Calculated properties

rev-vdW-DF2//r2SCAN+rVV10 run on clean TiN(100) surface, bis(ethylcyclopentadienyl)ruthenium adsorbed on a full inhibitor layer of CF3COOH (bound by CF3COOH → C2O2F3* + ½ H2; 5.6 per nm²), less one molecule per cell,, cell footprint 1.78 nm² (remark: not checked against measurements) finished: ΔE_ads for the molecularly adsorbed state (negative = stable) = -0.58 eV
r2SCAN run on InGaZnO4 in a low-density amorphous state at 5.24 g/cm³, In atom (bonded to 5 O; 2.78 Å from the defect) at interstitial H (charge -1; as a hydroxyl; nearest metals In at 2.6 Å, In at 2.6 Å, Ga at 2.7 Å, Ga at 2.8 Å and In at 2.8 Å) (remark: such values missed their lab check, which had only other elements; a learned potential made the glass; metals trap two of the electrons, and in HSE06 such forms are almost never as stable as charge +1) finished: C_Q(¹¹⁵In) = -314 MHz, η (EFG) = 0.76
r2SCAN+rVV10 run on Mo(110) surface, no adsorbates or surface termination groups, reaction SiH2* → SiH* + H* (further dissociation; following SiH4 → SiH3* + H* and then SiH3* → SiH2* + H*; the grafted Si is bonded to four Mo of the surface), cell cross-section 1.12 nm² parallel to the surface finished: q_Bader of the reacting Mo atom at the TS = -0.01 e, q_Bader of the reacting Si atom at the TS = 0.61 e, q_Bader of the reacting H atom at the TS = -0.48 e
ωB97M-V//ωB97X-D3(BJ) run on gaseous PtS2, name: platinum disulfide (remark: spin-contaminated; a ground state's spin is unsure) finished: cation relaxation energy (E_rearranged − E_neutral geometry) = -0.73 eV